Calculations on NaAuF4 (I4/mcm) (-1% biaxial strain in the (110) plane) with PET-OMat-S (machine-learned potential) yield an energy relative to the unstrained cell of 0.593 meV/atom and a mean in-plane stress, positive in tension of -0.681 GPa. With SevenNet-l3i5 (machine-learned potential), we obtain for In₃PAs₂ (P3m1) (under biaxial strain of +3% in the (0001) plane) an energy relative to the unstrained cell of 15.41 meV/atom and a mean in-plane stress, positive in tension of 2.778 GPa. Calculations on Cd₂SO (P4/mmm) (under biaxial strain of -1% in the (110) plane) with PET-OMat-S (machine-learned potential) yield an energy relative to the unstrained cell of 1.644 meV/atom and a mean in-plane stress, positive in tension of -1.536 GPa. With GFN1-xTB (tight binding), we obtain for 4H-Ge (P63/mmc) (+1.5% biaxial strain in the (10-10) plane) an energy relative to the unstrained cell of 4.204 meV/atom and a mean in-plane stress, positive in tension of 1.818 GPa. Calculations on WMo3 (Cmmm) (-4.5% uniaxial strain along [010]) with DFT-PBEsol (remark: doubtful) yield an energy relative to the unstrained cell of 32.08 meV/atom. Calculations on an isolated sheet of Sb₂Se₂Te (ΔL/L0 = +2.25% along the in-plane direction orthogonal to a shortest lattice vector, other dimensions clamped) with PET-MAD-S 1.6 (machine-learned potential) yield an energy relative to the unstrained cell of 2.823 meV/atom and a uniaxial stress, positive in tension of 1.318 N/m. Calculations on Cs₂SnCdI₆ (P4/m) (under biaxial strain of +1.5% in the (100) plane) with AM05 (remark: doubtful: it includes the strain energy of another functional's geometry) yield an energy relative to the unstrained cell of 4.270 meV/atom. With DFT-PBE, we obtain for galena (lead sulfide) (Fm-3m) (+1.5% uniaxial strain parallel to [001]) an energy relative to the unstrained cell of 2.205 meV/atom and a uniaxial stress, positive in tension of 1.674 GPa. Calculations on In4NPAs2 (Pm) (-1.2% uniaxial strain along [010]) with PBEsol+D3 yield an energy relative to the unstrained cell of 0.871 meV/atom and a uniaxial stress, positive in tension of -0.999 GPa. Calculations on ordered In₀.₇₅Al₀.₂₅Sb (Pm) (-2% uniaxial strain parallel to [100]) with SevenNet-l3i5 (machine-learned potential) yield an energy relative to the unstrained cell of 1.626 meV/atom and a uniaxial stress, positive in tension of -0.737 GPa. With CHGNet 0.3.0 (machine-learned potential), we obtain for magnetite (iron(II,III) oxide) (+1.2% uniaxial strain parallel to [111]) (remark: not the ground state) an energy relative to the unstrained cell of -3.654 meV/atom and a uniaxial stress, positive in tension of 0.189 GPa. With DFT-PBEsol, we obtain for an isolated sheet of molybdenum disulfide (both in-plane lattice constants changed by +0.8%) an energy relative to the unstrained cell of 1.711 meV/atom and a mean in-plane stress, positive in tension of 1.354 N/m.